- YAl$_2$N$_3$ (yttrium aluminum nitride) (Cmc2$_1$): r2SCAN electron mass (along c) 0.44 m_e, electron mass (along b) 0.58 m_e, electron mass (along a) 1.4 m_e
- Ba2PtSn3 (Pmm2): r2SCAN absorption of a small sphere in water (400 to 700 nm) 15 μm²/μm³, absorption of a small sphere in water (700 to 1350 nm) 5.0 μm²/μm³